Computed values

| Crystal | Space group | Functional | Result |
|---|---|---|---|
| ordered Cu3Sn0.5Ge0.5 | Pmm2 | DFT (r2SCAN) | orbital-resolved DOS at EF for Cu 3d (eV⁻¹ per Cu atom) 0.091; orbital-resolved DOS at EF for Sn 5s (eV⁻¹ per Sn atom) 0.059; orbital-resolved DOS at EF for Sn 5p (eV⁻¹ per Sn atom) 0.43; orbital-resolved DOS at EF for Ge 4s (eV⁻¹ per Ge atom) 0.058; orbital-resolved DOS at EF for Ge 4p (eV⁻¹ per Ge atom) 0.42 |
| Ga2 La2 Ni3 | Cmcm | DFT (r2SCAN) | orbital-resolved DOS at EF for La 5d (eV⁻¹ per La atom) 0.71; orbital-resolved DOS at EF for La 4f (eV⁻¹ per La atom) 0.071; orbital-resolved DOS at EF for Ni 3d (eV⁻¹ per Ni atom) 0.52; orbital-resolved DOS at EF for Ga 4s (eV⁻¹ per Ga atom) 0.043; orbital-resolved DOS at EF for Ga 4p (eV⁻¹ per Ga atom) 0.37 |
| MgPt6Zn | P4/mmm | DFT (r2SCAN) | orbital-resolved DOS at EF for Pt 5d (eV⁻¹ per Pt atom) 0.92; orbital-resolved DOS at EF for Zn 3d (eV⁻¹ per Zn atom) 0.025 |
| Hf1 In1 Rh1 | P-62m | DFT (r2SCAN) | orbital-resolved DOS at EF for Hf 5d (eV⁻¹ per Hf atom) 0.53; orbital-resolved DOS at EF for Rh 4d (eV⁻¹ per Rh atom) 0.41; orbital-resolved DOS at EF for In 5s (eV⁻¹ per In atom) 0.017; orbital-resolved DOS at EF for In 5p (eV⁻¹ per In atom) 0.33 |